With PBEsol, we obtain for the band of the Si-H stretch of SiH bonded to two Si and Sn (one mode per cell) at the reacting site after the step SiH4(g) → SiH3* + H* (at the two atoms of one dimer (bare Si and bare Sn)) on pristine Si(001)(2×1) (computational cell 2.4 nm² in area) (remark: the product may have lower forms) a mean internuclear distance r of the bonds taking part in the stretch of 1.507 angstrom. With r²SCAN+rVV10, we obtain for the band of the antisymmetric Si-Cl stretch of Cl bonded to Si (mixed with the skeletal bend at Si bonded to C, two Cl and O; one mode per cell) at the reacting site after the step O-H* + Si(nPr)Cl3 → O-Si(nPr)Cl2* + HCl on a-SiO2 terminated by OH at an areal density of 4.1 nm⁻² (computational cell 1.5 nm² in area) (remark: one small patch, and a learned potential made the glass; the product may have lower forms) a mean internuclear distance r of the bonds taking part in the stretch of 2.055 angstrom, a Cartesian interatomic force constant along the bond of 13.7 eV/Å² and a contribution of the assigned motion to the band of 76 %.